Calculated properties

crystal	method	binding energy per atom relative to free atoms [eV atom⁻¹]
cubic H$_{2}$La	r2SCAN	3.60